DFT results

Crystal & Case & Theory & Remark & Result \\
\hline
hydroxylated m-HfO2(-111) with 2.3 terminal and 2.3 bridging OH groups per nm² & reaction O-H* + Ta(NMe2)5 → O-Ta(NMe2)4* + HNMe2 (first ligand exchange), 1.31 nm² surface cell & ωB97M-V//r2SCAN+rVV10 & r2SCAN+rVV10 missed its lab check on barriers; a barrierless path may exist; the path ends above the lowest product, and the step's own rise may be far lower & effective energy barrier including the desorption step (largest climb from any state to any later state) 0.92 eV \\
α-cristobalite SiO2 (101) with a trimethylsiloxy grafting density of 2.4 nm⁻² and a surface OH density of 2.4 nm⁻² & C atom (in a molecule with no bond to the surface; bonded to 2 H and 2 C; one of 2 alike) of intact adsorbed BuOH, at a coverage of 0.61/nm² & r2SCAN ΔSCF on r2SCAN+rVV10 geometries & not checked against measurements; one of several forms of this termination & core-level C 1s binding-energy shift (relative to C bonded to 2 H and 2 C in gaseous BuOH, a mean over 2 such atoms) -1.03 eV; initial-state part of the C 1s shift (relative to C bonded to 2 H and 2 C in gaseous BuOH, a mean over 2 such atoms) -0.12 eV; final-state (screening) part of the C 1s shift (relative to C bonded to 2 H and 2 C in gaseous BuOH, a mean over 2 such atoms) -0.91 eV \\